DFT results

crystal & space group & method & result \\
\hline
hexagonal Zr$_{3}$Os$_{3}$SiP$_{2}$(11-21) surface & P-62m & PBEsol & γ$_{surf}$ 2.12 J m-2 \\
hexagonal BiTa$_{5}$N$_{4}$ & P-6m2 & r2SCAN & cell volume per atom 13.4 Å^3/atom \\